OH-terminated amorphous HfO2 (6.7 OH nm⁻²), reaction HfCl4 → HfCl3* + Cl* at a full inhibitor layer of pinacolborane (bound by HBpin + H* → BC6H12O2* + H2; 3.3 per nm²), less one molecule per cell,, 1.19 nm² supercell, gas pressure 10 Pa; transition-state theory on HSE06-D3(BJ)//r²SCAN+rVV10 (remark: not checked against measurements; from a constrained structure, not a true saddle; one patch of a glass that a learned potential made; the product can fall back, so it assumes a further step that takes 1 s; the top may be a constrained point on the way into the layer; with estimated vibrations); log10 of the net turnover frequency in s⁻¹ at 150 °C, neglecting competing reactions: 2.7; log10 of the net turnover frequency in s⁻¹ at 250 °C, neglecting competing reactions: -0.4; log10 of the net turnover frequency in s⁻¹ at 350 °C, neglecting competing reactions: -2.4